Simulation summary

Task: estimate the LDA result for monoclinic Ti4CoS8 in C2/m.
Answer: electronic density of states near the Fermi level (within about 0.4 eV) 0.447 states/eV per atom, DOS spin polarization near E_F -4.23 % and max. atomic spin moment m_s 0.478 Bohr magnetons

Q: What does HSE06 give for trigonal VMoP2 in P3m1?
A: The electronic density of states near the Fermi level (within about 0.4 eV) is 0.393 states/eV per atom.

Q: What does PBEsol give for monoclinic ZrMoSn2S8 in C2/m (uniaxially strained by -2.4% along [100])?
A: The electronic density of states near the Fermi level (within about 0.4 eV) is 0.444 states/eV per atom, the E_strain is 2.859 meV/atom and the uniaxial stress (tension positive) is -1.563 GPa.

Q: What does SCAN give for tetragonal Nb6ON5 in I4/mmm?
A: The electronic density of states near the Fermi level (within about 0.4 eV) is 0.546 states/eV per atom.

Q: What does r²SCAN give for tetragonal HfPdMn in I4mm?
A: The electronic density of states near the Fermi level (within about 0.4 eV) is 0.528 states/eV per atom, the Voigt–Reuss–Hill shear modulus is 57.72 GPa, the aggregate Young's modulus Y (VRH) is 150.8 GPa, the max. atomic spin moment m_s is 3.843 Bohr magnetons, the Poisson's ratio (Voigt–Reuss–Hill average) is 0.306 and the longitudinal wave speed c_L in a polycrystal is 4.315 km/s.

Q: What does PBEsol give for Ta2RhAuCo2Cd2 in P-4m2 (+2% biaxial strain in the (110) plane)?
A: The electronic density of states near the Fermi level (within about 0.4 eV) is 0.639 states/eV per atom, the DOS spin polarization near E_F is 1.10 %, the max. atomic spin moment m_s is 1.023 Bohr magnetons, the E_strain is 11.85 meV/atom and the mean in-plane normal stress in the tension-positive convention is 6.309 GPa.

Q: What does PBEsol give for LaMnSiN in P4/nmm (spins alternating (110) planes)?
A: The electronic density of states near the Fermi level (within about 0.4 eV) is 0.557 states/eV per atom, the max. atomic spin moment m_s is 1.520 Bohr magnetons and the total energy relative to the ferromagnetically initialized calculation is 74.73 meV per Mn atom.

Task: estimate the PBEsol result for cubic Nb8Ti3AlMo4 in Pm-3m.
Answer: electronic density of states near the Fermi level (within about 0.4 eV) 1.112 states/eV per atom